{"compound": "Sr2Rh3Zn", "space_group": "R-3m", "method": "TM", "density of states within about 0.4 eV of the Fermi energy [states/eV per atom]": 0.909}
{"compound": "Ti6Rh7Al16", "space_group": "Fm-3m", "system": "Co_Rh center (site 1 of 2), site fraction 1/7", "method": "DFT-PBEsol", "density of states within about 0.4 eV of the Fermi energy [states/eV per atom]": 0.590}
{"compound": "Nb3Cr5N4", "space_group": "P4mm", "system": "Fe_Cr center (site 2 of 5), site fraction 1/20", "method": "DFT-PBEsol", "remark": "doubtful", "density of states within about 0.4 eV of the Fermi energy [states/eV per atom]": 0.468, "near-E_F spin polarization [%]": 9.70, "net spin magnetic moment per cell [Bohr magnetons]": 7.492, "largest local spin magnetic moment μ_spin [Bohr magnetons]": 2.021}
{"compound": "Mo3VSe8", "space_group": "Pmm2", "system": "S_Se center (site 2 of 4), 12.5% S substitution", "method": "DFT (LDA)", "density of states within about 0.4 eV of the Fermi energy [states/eV per atom]": 0.333}